Simulation summary

[HSE06 on r2SCAN geometries] amorphous In-Zn oxide (In:Zn = 1:5), O atom (bonded to 1 In and 3 Zn; 3.02 Å from the defect) at an O vacancy holding one H (charge +1; as H on metal; the missing O was bonded to 1 In and 3 Zn; nearest metals Zn at 2.0 Å, Zn at 2.2 Å, In at 2.6 Å, Zn at 2.7 Å and Zn at 3.2 Å) (remark: such values missed their lab check; a learned potential made the glass): ¹⁷O QCC (C_Q) = -1.27 MHz
[r2SCAN with semicore states] a-InGaO (In:Ga = 1:1), O atom (bonded to 2 In and 1 Ga at 1.82 to 2.09 Å), defect-free, quenched sample 7 (remark: such values missed their lab check; a learned potential made the glass): ¹⁷O QCC (C_Q) = 4.50 MHz
[r2SCAN] a-InGaO (In:Ga = 2:1), O atom (bonded to 3 In and 1 Ga; 3.58 Å from the defect) at an O vacancy (charge +2; the missing O was bonded to 2 In and 2 Ga; nearest metals In at 1.8 Å, Ga at 2.1 Å, In at 2.2 Å, Ga at 2.6 Å and Ga at 3.4 Å) (remark: such values missed their lab check; a learned potential made the glass; includes a lasting rearrangement of the glass): ¹⁷O QCC (C_Q) = -1.72 MHz, asymmetry parameter η of the electric field gradient tensor = 0.79
[r2SCAN] amorphous In-Zn oxide (In:Zn = 1:1), O atom (bonded to 2 In and 2 Zn; 3.15 Å from the defect) at an O vacancy (charge +2; the missing O was bonded to 2 In and 2 Zn; nearest metals In at 2.4 Å, In at 2.7 Å, Zn at 2.7 Å, Zn at 2.7 Å and Zn at 2.7 Å) (remark: such values missed their lab check; a learned potential made the glass): ¹⁷O QCC (C_Q) = -2.41 MHz, asymmetry parameter η of the electric field gradient tensor = 0.60